Simulation summary

The (110) surface of NbW2CrP2 in P4mm (4.5 Å film) was studied in PBEsol (remark: doubtful), where its workfunction equals 4.62 eV.
Within r²SCAN, the (11-20) facet of Li5NCl2 in R-3m (slab thickness = 3.6 Å) is found to have a calculated minimum direct energy gap of 1.455 eV.